rock-salt RbF in Fm-3m | vdW-DF-cx | bulk elastic modulus: 26 GPa; vs experimental value: bulk modulus 26.2 GPa (NaCl structure, 298 K, adiabatic)